Calculated properties

- NaGaBi (space group C2/m): HSE DOS within ~0.2 eV of EF 0.046 states/eV per atom
- Nb7Sn (space group I4/mmm), +2.4% biaxial strain in (110), no Poisson relaxation: GGA-PBEsol DOS within ~0.2 eV of EF 1.230 states/eV per atom, energy relative to the unstrained structure 23.20 meV/atom, average in-plane stress (σxx + σyy)/2 (tensile > 0) 8.103 GPa